Simulation summary

formula; symmetry; method; result
cubic Cs4TlCa3Br12; Im-3m; r2SCAN+rVV10; "EFG tensor eigenvalue Vzz for Cs 0.25 ×10²¹ V/m²; Cs-site field-gradient asymmetry parameter 0.04; size of the Cs NMR quadrupolar coupling CQ 0.021 MHz; highest ν_NQR(Cs) 0.004 MHz; EFG tensor eigenvalue Vzz for Tl -0.094 ×10²¹ V/m²; Tl-site field-gradient asymmetry parameter 0.01"
BaAg2GeSe2S2; C2; r2SCAN+rVV10; "EFG tensor eigenvalue Vzz for Ag -12.8 ×10²¹ V/m²; Ag-site field-gradient asymmetry parameter 0.59; EFG tensor eigenvalue Vzz for Ba -3.32 ×10²¹ V/m²; Ba-site field-gradient asymmetry parameter 0.44; size of the Ba NMR quadrupolar coupling CQ 18.9 MHz; highest ν_NQR(Ba) 9.77 MHz"
tetragonal YMn4Ga4Al4; I4/mmm; r2SCAN; "EFG tensor eigenvalue Vzz for Y 4.70 ×10²¹ V/m²; Y-site field-gradient asymmetry parameter 0.00; EFG tensor eigenvalue Vzz for Mn -5.22 ×10²¹ V/m²; Mn-site field-gradient asymmetry parameter 0.21; size of the Mn NMR quadrupolar coupling CQ 41.6 MHz; highest ν_NQR(Mn) 12.4 MHz"
Eu3WO6(BO3); P63; r2SCAN; "EFG tensor eigenvalue Vzz for W -42.0 ×10²¹ V/m²; W-site field-gradient asymmetry parameter 0.00; EFG tensor eigenvalue Vzz for B 2.72 ×10²¹ V/m²; B-site field-gradient asymmetry parameter 0.00; size of the B NMR quadrupolar coupling CQ 2.67 MHz; highest ν_NQR(B) 1.34 MHz"
LuPuO4; P4/mmm; r2SCAN+U; "EFG tensor eigenvalue Vzz for Lu -2.66 ×10²¹ V/m²; Lu-site field-gradient asymmetry parameter 0.00; size of the Lu NMR quadrupolar coupling CQ 225 MHz; highest ν_NQR(Lu) 48.1 MHz; EFG tensor eigenvalue Vzz for O -3.21 ×10²¹ V/m²; O-site field-gradient asymmetry parameter 0.93"
tetragonal Mg2Zr2Zn; I4/mmm; r2SCAN; "EFG tensor eigenvalue Vzz for Mg 0.15 ×10²¹ V/m²; Mg-site field-gradient asymmetry parameter 0.00; size of the Mg NMR quadrupolar coupling CQ 0.719 MHz; highest ν_NQR(Mg) 0.216 MHz; EFG tensor eigenvalue Vzz for Zr 2.26 ×10²¹ V/m²; Zr-site field-gradient asymmetry parameter 0.00"
tetragonal Pd3Au12In; P4/mmm; r2SCAN; "EFG tensor eigenvalue Vzz for In -1.56 ×10²¹ V/m²; In-site field-gradient asymmetry parameter 0.00; size of the In NMR quadrupolar coupling CQ 29.1 MHz; highest ν_NQR(In) 4.85 MHz"
trigonal W2MoTe6; P3m1; r2SCAN+rVV10; "EFG tensor eigenvalue Vzz for Mo -7.00 ×10²¹ V/m²; Mo-site field-gradient asymmetry parameter 0.00; size of the Mo NMR quadrupolar coupling CQ 3.73 MHz; highest ν_NQR(Mo) 1.12 MHz"
trigonal BaSrPd2In2; P-3m1; r2SCAN; "EFG tensor eigenvalue Vzz for In 21.4 ×10²¹ V/m²; In-site field-gradient asymmetry parameter 0.00; size of the In NMR quadrupolar coupling CQ 400 MHz; highest ν_NQR(In) 66.7 MHz"
triclinic InBrCl2; P-1; r2SCAN+rVV10; "EFG tensor eigenvalue Vzz for In 0.74 ×10²¹ V/m²; In-site field-gradient asymmetry parameter 0.23; size of the In NMR quadrupolar coupling CQ 13.7 MHz; highest ν_NQR(In) 2.28 MHz; EFG tensor eigenvalue Vzz for Br -29.3 ×10²¹ V/m²; Br-site field-gradient asymmetry parameter 0.32"
orthorhombic Cs2WO4; Pnma; r2SCAN; "EFG tensor eigenvalue Vzz for W 3.21 ×10²¹ V/m²; W-site field-gradient asymmetry parameter 0.57"
tetragonal Sr2CaAu4Sn3; P-4m2; r2SCAN; "EFG tensor eigenvalue Vzz for Sr 1.81 ×10²¹ V/m²; Sr-site field-gradient asymmetry parameter 0.01; size of the Sr NMR quadrupolar coupling CQ 13.4 MHz; highest ν_NQR(Sr) 2.23 MHz; EFG tensor eigenvalue Vzz for Ca 3.04 ×10²¹ V/m²; Ca-site field-gradient asymmetry parameter 0.00"
monoclinic Na2WCl6; P2_1/c; r2SCAN+U+rVV10; "EFG tensor eigenvalue Vzz for Na 0.39 ×10²¹ V/m²; Na-site field-gradient asymmetry parameter 0.50; size of the Na NMR quadrupolar coupling CQ 0.970 MHz; highest ν_NQR(Na) 0.505 MHz; EFG tensor eigenvalue Vzz for W -24.1 ×10²¹ V/m²; W-site field-gradient asymmetry parameter 0.06"
trigonal RbNaGeF6; P312; r2SCAN; "EFG tensor eigenvalue Vzz for F 13.2 ×10²¹ V/m²; F-site field-gradient asymmetry parameter 0.07"
bixbyite-type Fe2O3; -; r2SCAN+U; "EFG tensor eigenvalue Vzz for O -2.90 ×10²¹ V/m²; O-site field-gradient asymmetry parameter 0.36; size of the O NMR quadrupolar coupling CQ 1.80 MHz; highest ν_NQR(O) 0.527 MHz"
monoclinic Rb2NaAmCl6; C2/m; r2SCAN+rVV10; "EFG tensor eigenvalue Vzz for Rb -2.07 ×10²¹ V/m²; Rb-site field-gradient asymmetry parameter 0.43; size of the Rb NMR quadrupolar coupling CQ 6.68 MHz; highest ν_NQR(Rb) 3.44 MHz; EFG tensor eigenvalue Vzz for Na 0.166 ×10²¹ V/m²; Na-site field-gradient asymmetry parameter 0.63"
tetragonal ScRhGaAl4; P4/mmm; r2SCAN; "EFG tensor eigenvalue Vzz for Sc -1.25 ×10²¹ V/m²; Sc-site field-gradient asymmetry parameter 0.00; size of the Sc NMR quadrupolar coupling CQ 6.64 MHz; highest ν_NQR(Sc) 1.42 MHz; EFG tensor eigenvalue Vzz for Rh 0.81 ×10²¹ V/m²; Rh-site field-gradient asymmetry parameter 0.00"
Na6VI8; Fm-3m; r2SCAN+U+rVV10; "EFG tensor eigenvalue Vzz for Na 0.142 ×10²¹ V/m²; Na-site field-gradient asymmetry parameter 0.58; size of the Na NMR quadrupolar coupling CQ 0.357 MHz; highest ν_NQR(Na) 0.188 MHz; EFG tensor eigenvalue Vzz for V 0.00 ×10²¹ V/m²"
monoclinic MnFe2; C2/m; r2SCAN; "EFG tensor eigenvalue Vzz for Mn 1.79 ×10²¹ V/m²; Mn-site field-gradient asymmetry parameter 0.47; size of the Mn NMR quadrupolar coupling CQ 14.3 MHz; highest ν_NQR(Mn) 4.11 MHz"
ScCuIn; P-62m; r2SCAN; "EFG tensor eigenvalue Vzz for Sc 0.95 ×10²¹ V/m²; Sc-site field-gradient asymmetry parameter 0.93; size of the Sc NMR quadrupolar coupling CQ 5.03 MHz; highest ν_NQR(Sc) 0.978 MHz; EFG tensor eigenvalue Vzz for In -6.92 ×10²¹ V/m²; In-site field-gradient asymmetry parameter 1"
monoclinic Zn3OF4; Cc; r2SCAN; "EFG tensor eigenvalue Vzz for O -8.38 ×10²¹ V/m²; O-site field-gradient asymmetry parameter 0.19; size of the O NMR quadrupolar coupling CQ 5.19 MHz; highest ν_NQR(O) 1.55 MHz"
hexagonal Pt2InAl; P6_3/mmc; r2SCAN; "EFG tensor eigenvalue Vzz for In 3.94 ×10²¹ V/m²; In-site field-gradient asymmetry parameter 0.00; size of the In NMR quadrupolar coupling CQ 73.6 MHz; highest ν_NQR(In) 12.3 MHz; EFG tensor eigenvalue Vzz for Al 4.07 ×10²¹ V/m²; Al-site field-gradient asymmetry parameter 0.00"
orthorhombic TeS7Cl2; Pnma; r2SCAN+rVV10; "EFG tensor eigenvalue Vzz for Te 44.4 ×10²¹ V/m²; Te-site field-gradient asymmetry parameter 0.68"
orthorhombic YAuTe2; Ima2; r2SCAN+rVV10; "EFG tensor eigenvalue Vzz for Y 4.72 ×10²¹ V/m²; Y-site field-gradient asymmetry parameter 0.36"
orthorhombic RhAl6; Cmcm; r2SCAN; "EFG tensor eigenvalue Vzz for Rh 2.83 ×10²¹ V/m²; Rh-site field-gradient asymmetry parameter 0.65"
monoclinic Na3LiTh2Se6; C2/m; r2SCAN+rVV10; "EFG tensor eigenvalue Vzz for Li 0.014 ×10²¹ V/m²; Li-site field-gradient asymmetry parameter 0.14; size of the Li NMR quadrupolar coupling CQ 0.014 MHz; highest ν_NQR(Li) 0.007 MHz; EFG tensor eigenvalue Vzz for Th 7.10 ×10²¹ V/m²; Th-site field-gradient asymmetry parameter 0.09"
tetragonal Y2PtAl8; P4/mmm; r2SCAN; "EFG tensor eigenvalue Vzz for Y 0.68 ×10²¹ V/m²; Y-site field-gradient asymmetry parameter 0.00"
triclinic C10H6N4O5Zn; P-1; r2SCAN+rVV10; "EFG tensor eigenvalue Vzz for Zn -4.08 ×10²¹ V/m²; Zn-site field-gradient asymmetry parameter 0.70; size of the Zn NMR quadrupolar coupling CQ 12.0 MHz; highest ν_NQR(Zn) 3.34 MHz"
orthorhombic V2NiPd3; Pmm2; r2SCAN; "EFG tensor eigenvalue Vzz for Ni 1.37 ×10²¹ V/m²; Ni-site field-gradient asymmetry parameter 0.04; size of the Ni NMR quadrupolar coupling CQ 5.38 MHz; highest ν_NQR(Ni) 2.69 MHz"
monoclinic CrNb2O6; C2/c; r2SCAN+U; "EFG tensor eigenvalue Vzz for Cr 4.50 ×10²¹ V/m²; Cr-site field-gradient asymmetry parameter 0.26; size of the Cr NMR quadrupolar coupling CQ 16.3 MHz; highest ν_NQR(Cr) 8.25 MHz; EFG tensor eigenvalue Vzz for Nb 4.40 ×10²¹ V/m²; Nb-site field-gradient asymmetry parameter 0.68"
monoclinic Zr3CS3; P2_1/m; r2SCAN; "EFG tensor eigenvalue Vzz for C 0.12 ×10²¹ V/m²; C-site field-gradient asymmetry parameter 0.35"
monoclinic Cs2LiVF6; C2/m; r2SCAN+U; "EFG tensor eigenvalue Vzz for Cs 3.75 ×10²¹ V/m²; Cs-site field-gradient asymmetry parameter 0.30; size of the Cs NMR quadrupolar coupling CQ 0.311 MHz; highest ν_NQR(Cs) 0.066 MHz; EFG tensor eigenvalue Vzz for Li 0.116 ×10²¹ V/m²; Li-site field-gradient asymmetry parameter 0.35"